Computed values

Formula & Space group & System & Method & Remark & Result & measured \\
\hline
magnesium vanadium oxide (Mg$_{2}$VO$_{3}$) & No. 164 & temperature: 300 & HSE06 & without scattering by spins & maximum directional lattice thermal conductivity κ$_{lat}$ at T = 300 K (BTE with HSE06 force constants) 32.15 W m-1 K-1; average lattice thermal conductivity without isotope scattering at 300 K from the Boltzmann transport equation using HSE06 31.35 W m-1 K-1; lattice thermal conductivity κ$_{a}$ at 300 K (Boltzmann transport, HSE06 hybrid functional) 32.15 W m-1 K-1; b-axis lattice thermal conductivity at 300 K (HSE06, phonon BTE) 32.15 W m-1 K-1; lattice thermal cond. κ$_{latt}$ ∥ c (T = 300 K, HSE06, Boltzmann eq.) 23.76 W m-1 K-1 & - \\
lead aluminum oxide (PbAl$_{2}$O$_{4}$) & No. 40 & temperature: 300 & HSE06 & - & maximum directional lattice thermal conductivity κ$_{lat}$ at T = 300 K (BTE with HSE06 force constants) 2.78 W m-1 K-1; average lattice thermal conductivity without isotope scattering at 300 K from the Boltzmann transport equation using HSE06 2.25 W m-1 K-1; four-phonon scattering fraction for heat-carrying phonons at 300 K (BTE, HSE06) 20.7 %; HSE06 BTE mean free path Λ$_{50}$ at 50% thermal conductivity accumulation at 300 K 2.5 nm; lattice thermal conductivity κ$_{a}$ at 300 K (Boltzmann transport, HSE06 hybrid functional) 2.07 W m-1 K-1; b-axis lattice thermal conductivity at 300 K (HSE06, phonon BTE) 2.78 W m-1 K-1 & - \\
β-RuP$_{4}$ & No. 2 & - & HSE06 & - & maximum directional lattice thermal conductivity κ$_{lat}$ at T = 300 K (BTE with HSE06 force constants) 37.69 W m-1 K-1 & - \\
LiCuO & I4/mmm & temperature: 300 & HSE06 & - & maximum directional lattice thermal conductivity κ$_{lat}$ at T = 300 K (BTE with HSE06 force constants) 7.57 W m-1 K-1; average lattice thermal conductivity without isotope scattering at 300 K from the Boltzmann transport equation using HSE06 7.15 W m-1 K-1; four-phonon scattering fraction for heat-carrying phonons at 300 K (BTE, HSE06) 11.1 %; HSE06 BTE mean free path Λ$_{50}$ at 50% thermal conductivity accumulation at 300 K 45.3 nm; lattice thermal conductivity κ$_{a}$ at 300 K (Boltzmann transport, HSE06 hybrid functional) 7.57 W m-1 K-1; b-axis lattice thermal conductivity at 300 K (HSE06, phonon BTE) 7.57 W m-1 K-1 & - \\
copper cadmium aluminum selenide (CuCd$_{2}$AlSe$_{4}$) & No. 82 & - & HSE06 & - & maximum directional lattice thermal conductivity κ$_{lat}$ at T = 300 K (BTE with HSE06 force constants) 4.26 W m-1 K-1 & - \\
CuAl$_{3}$Sb$_{2}$Se$_{2}$ & No. 115 & - & HSE06 & - & maximum directional lattice thermal conductivity κ$_{lat}$ at T = 300 K (BTE with HSE06 force constants) 8.65 W m-1 K-1 & - \\
Sr2Sn3O8 & C2/m & temperature: 300 & HSE06 & - & maximum directional lattice thermal conductivity κ$_{lat}$ at T = 300 K (BTE with HSE06 force constants) 11.20 W m-1 K-1; average lattice thermal conductivity without isotope scattering at 300 K from the Boltzmann transport equation using HSE06 9.24 W m-1 K-1; four-phonon scattering fraction for heat-carrying phonons at 300 K (BTE, HSE06) 3.2 %; HSE06 BTE mean free path Λ$_{50}$ at 50% thermal conductivity accumulation at 300 K 73.7 nm; lattice thermal conductivity κ$_{a}$ at 300 K (Boltzmann transport, HSE06 hybrid functional) 7.15 W m-1 K-1; b-axis lattice thermal conductivity at 300 K (HSE06, phonon BTE) 9.65 W m-1 K-1 & - \\
Ba$_6$YMnB$_6$O$_{18}$ & P$\bar{1}$ & temperature: 300 & HSE06 & without scattering by spins & maximum directional lattice thermal conductivity κ$_{lat}$ at T = 300 K (BTE with HSE06 force constants) 2.09 W m-1 K-1; average lattice thermal conductivity without isotope scattering at 300 K from the Boltzmann transport equation using HSE06 1.89 W m-1 K-1; lattice thermal conductivity κ$_{a}$ at 300 K (Boltzmann transport, HSE06 hybrid functional) 1.85 W m-1 K-1; b-axis lattice thermal conductivity at 300 K (HSE06, phonon BTE) 1.84 W m-1 K-1; lattice thermal cond. κ$_{latt}$ ∥ c (T = 300 K, HSE06, Boltzmann eq.) 1.78 W m-1 K-1 & - \\
Cu$_{2}$ZnSiSeS$_{3}$ & No. 8 & temperature: 300 & HSE06 & - & maximum directional lattice thermal conductivity κ$_{lat}$ at T = 300 K (BTE with HSE06 force constants) 6.32 W m-1 K-1; average lattice thermal conductivity without isotope scattering at 300 K from the Boltzmann transport equation using HSE06 5.91 W m-1 K-1; four-phonon scattering fraction for heat-carrying phonons at 300 K (BTE, HSE06) 12.4 %; HSE06 BTE mean free path Λ$_{50}$ at 50% thermal conductivity accumulation at 300 K 146.2 nm; lattice thermal conductivity κ$_{a}$ at 300 K (Boltzmann transport, HSE06 hybrid functional) 6.30 W m-1 K-1; b-axis lattice thermal conductivity at 300 K (HSE06, phonon BTE) 5.70 W m-1 K-1 & - \\
bismuth nickel oxide (Bi$_{2}$NiO$_{6}$) & No. 136 & temperature: 300 & HSE06 & without scattering by spins & maximum directional lattice thermal conductivity κ$_{lat}$ at T = 300 K (BTE with HSE06 force constants) 13.37 W m-1 K-1; average lattice thermal conductivity without isotope scattering at 300 K from the Boltzmann transport equation using HSE06 12.50 W m-1 K-1; lattice thermal conductivity κ$_{a}$ at 300 K (Boltzmann transport, HSE06 hybrid functional) 11.99 W m-1 K-1; b-axis lattice thermal conductivity at 300 K (HSE06, phonon BTE) 11.99 W m-1 K-1; lattice thermal cond. κ$_{latt}$ ∥ c (T = 300 K, HSE06, Boltzmann eq.) 13.37 W m-1 K-1 & - \\
calcite-type InBO$_{3}$ & - & - & HSE06 & - & maximum directional lattice thermal conductivity κ$_{lat}$ at T = 300 K (BTE with HSE06 force constants) 16.15 W m-1 K-1 & - \\
gallium bismuth phosphide (Ga$_{2}$BiP) & No. 122 & - & HSE06 & - & maximum directional lattice thermal conductivity κ$_{lat}$ at T = 300 K (BTE with HSE06 force constants) 12.97 W m-1 K-1 & - \\
monticellite (CaMgSiO$_{4}$) & - & temperature: 300 & HSE06 & - & maximum directional lattice thermal conductivity κ$_{lat}$ at T = 300 K (BTE with HSE06 force constants) 6.71 W m-1 K-1; average lattice thermal conductivity without isotope scattering at 300 K from the Boltzmann transport equation using HSE06 6.04 W m-1 K-1; four-phonon scattering fraction for heat-carrying phonons at 300 K (BTE, HSE06) 6.4 %; HSE06 BTE mean free path Λ$_{50}$ at 50% thermal conductivity accumulation at 300 K 22.7 nm; lattice thermal conductivity κ$_{a}$ at 300 K (Boltzmann transport, HSE06 hybrid functional) 4.44 W m-1 K-1; b-axis lattice thermal conductivity at 300 K (HSE06, phonon BTE) 6.71 W m-1 K-1 & thermal conductivity = 3.18 W/(m K) (monticellite, 298 K) \\
magnesium iron oxide (Mg$_{3}$FeO$_{4}$) & No. 12 & temperature: 300 & HSE06 & without scattering by spins & maximum directional lattice thermal conductivity κ$_{lat}$ at T = 300 K (BTE with HSE06 force constants) 21.19 W m-1 K-1; average lattice thermal conductivity without isotope scattering at 300 K from the Boltzmann transport equation using HSE06 18.81 W m-1 K-1; lattice thermal conductivity κ$_{a}$ at 300 K (Boltzmann transport, HSE06 hybrid functional) 18.85 W m-1 K-1; b-axis lattice thermal conductivity at 300 K (HSE06, phonon BTE) 15.58 W m-1 K-1; lattice thermal cond. κ$_{latt}$ ∥ c (T = 300 K, HSE06, Boltzmann eq.) 20.03 W m-1 K-1 & - \\
Kurrol's salt (NaPO3) & P21/c & temperature: 300 & HSE06 & - & maximum directional lattice thermal conductivity κ$_{lat}$ at T = 300 K (BTE with HSE06 force constants) 1.46 W m-1 K-1; average lattice thermal conductivity without isotope scattering at 300 K from the Boltzmann transport equation using HSE06 1.02 W m-1 K-1; four-phonon scattering fraction for heat-carrying phonons at 300 K (BTE, HSE06) 29.4 %; HSE06 BTE mean free path Λ$_{50}$ at 50% thermal conductivity accumulation at 300 K 2.4 nm; lattice thermal conductivity κ$_{a}$ at 300 K (Boltzmann transport, HSE06 hybrid functional) 0.80 W m-1 K-1; b-axis lattice thermal conductivity at 300 K (HSE06, phonon BTE) 1.46 W m-1 K-1 & - \\
chalcopyrite CdSiAs$_{2}$ & - & temperature: 300 & HSE06 & - & maximum directional lattice thermal conductivity κ$_{lat}$ at T = 300 K (BTE with HSE06 force constants) 8.74 W m-1 K-1; average lattice thermal conductivity without isotope scattering at 300 K from the Boltzmann transport equation using HSE06 8.56 W m-1 K-1; four-phonon scattering fraction for heat-carrying phonons at 300 K (BTE, HSE06) 13.0 %; HSE06 BTE mean free path Λ$_{50}$ at 50% thermal conductivity accumulation at 300 K 272.2 nm; lattice thermal conductivity κ$_{a}$ at 300 K (Boltzmann transport, HSE06 hybrid functional) 8.74 W m-1 K-1; b-axis lattice thermal conductivity at 300 K (HSE06, phonon BTE) 8.74 W m-1 K-1 & - \\
SrGe$_{2}$O$_{5}$ & No. 55 & - & HSE06 & - & maximum directional lattice thermal conductivity κ$_{lat}$ at T = 300 K (BTE with HSE06 force constants) 11.64 W m-1 K-1 & - \\
MgNiMn3O8 & Pmn21 & temperature: 300 & HSE06 & without scattering by spins & maximum directional lattice thermal conductivity κ$_{lat}$ at T = 300 K (BTE with HSE06 force constants) 19.98 W m-1 K-1; average lattice thermal conductivity without isotope scattering at 300 K from the Boltzmann transport equation using HSE06 16.14 W m-1 K-1; lattice thermal conductivity κ$_{a}$ at 300 K (Boltzmann transport, HSE06 hybrid functional) 19.98 W m-1 K-1; b-axis lattice thermal conductivity at 300 K (HSE06, phonon BTE) 18.65 W m-1 K-1; lattice thermal cond. κ$_{latt}$ ∥ c (T = 300 K, HSE06, Boltzmann eq.) 9.26 W m-1 K-1 & - \\
Y$_{2}$GeP & No. 12 & temperature: 300 & HSE06 & without scattering by electrons; metallic, and in good metals electrons carry most of the heat; the lattice part leaves out scattering by electrons, so may be too high & maximum directional lattice thermal conductivity κ$_{lat}$ at T = 300 K (BTE with HSE06 force constants) 6.98 W m-1 K-1; average lattice thermal conductivity without isotope scattering at 300 K from the Boltzmann transport equation using HSE06 6.33 W m-1 K-1; lattice thermal conductivity κ$_{a}$ at 300 K (Boltzmann transport, HSE06 hybrid functional) 6.06 W m-1 K-1; b-axis lattice thermal conductivity at 300 K (HSE06, phonon BTE) 6.01 W m-1 K-1; lattice thermal cond. κ$_{latt}$ ∥ c (T = 300 K, HSE06, Boltzmann eq.) 6.79 W m-1 K-1 & - \\
In$_{2}$GeTe & No. 122 & temperature: 300 & HSE06 & k-mesh untested & maximum directional lattice thermal conductivity κ$_{lat}$ at T = 300 K (BTE with HSE06 force constants) 5.73 W m-1 K-1; average lattice thermal conductivity without isotope scattering at 300 K from the Boltzmann transport equation using HSE06 5.58 W m-1 K-1; lattice thermal conductivity κ$_{a}$ at 300 K (Boltzmann transport, HSE06 hybrid functional) 5.73 W m-1 K-1; b-axis lattice thermal conductivity at 300 K (HSE06, phonon BTE) 5.73 W m-1 K-1; lattice thermal cond. κ$_{latt}$ ∥ c (T = 300 K, HSE06, Boltzmann eq.) 5.07 W m-1 K-1 & - \\
MgSn2O5 & Cmcm & - & HSE06 & - & maximum directional lattice thermal conductivity κ$_{lat}$ at T = 300 K (BTE with HSE06 force constants) 12.27 W m-1 K-1 & - \\
Be$_{2}$Sn$_{2}$As$_{3}$P & No. 5 & temperature: 300 & HSE06 & - & maximum directional lattice thermal conductivity κ$_{lat}$ at T = 300 K (BTE with HSE06 force constants) 26.84 W m-1 K-1; average lattice thermal conductivity without isotope scattering at 300 K from the Boltzmann transport equation using HSE06 27.93 W m-1 K-1; four-phonon scattering fraction for heat-carrying phonons at 300 K (BTE, HSE06) 5.7 %; HSE06 BTE mean free path Λ$_{50}$ at 50% thermal conductivity accumulation at 300 K 396.2 nm; lattice thermal conductivity κ$_{a}$ at 300 K (Boltzmann transport, HSE06 hybrid functional) 25.32 W m-1 K-1; b-axis lattice thermal conductivity at 300 K (HSE06, phonon BTE) 26.80 W m-1 K-1 & - \\
Sr$_6$YMnB$_6$O$_{18}$ & P$\bar{1}$ & temperature: 300 & HSE06 & without scattering by spins & maximum directional lattice thermal conductivity κ$_{lat}$ at T = 300 K (BTE with HSE06 force constants) 1.72 W m-1 K-1; average lattice thermal conductivity without isotope scattering at 300 K from the Boltzmann transport equation using HSE06 1.57 W m-1 K-1; lattice thermal conductivity κ$_{a}$ at 300 K (Boltzmann transport, HSE06 hybrid functional) 1.55 W m-1 K-1; b-axis lattice thermal conductivity at 300 K (HSE06, phonon BTE) 1.55 W m-1 K-1; lattice thermal cond. κ$_{latt}$ ∥ c (T = 300 K, HSE06, Boltzmann eq.) 1.46 W m-1 K-1 & - \\
HgBeTe2 & I-42d & - & HSE06 & - & maximum directional lattice thermal conductivity κ$_{lat}$ at T = 300 K (BTE with HSE06 force constants) 2.38 W m-1 K-1 & - \\